First-principles data

formula	case	functional	remark	C_Q (e²qQ/h) of ¹⁷O [MHz]
amorphous Ga-Zn oxide (Ga:Zn = 5:1)	O atom (bonded to 3 Ga; 2.84 Å from the defect) at an O vacancy (charge +2; the missing O was bonded to 3 Ga and 1 Zn; nearest metals Zn at 2.3 Å, Ga at 2.4 Å, Ga at 2.5 Å, Ga at 2.6 Å and Ga at 3.2 Å)	LAK on r2SCAN geometries	such values missed their lab check; a learned potential made the glass; includes a lasting rearrangement of the glass	5.05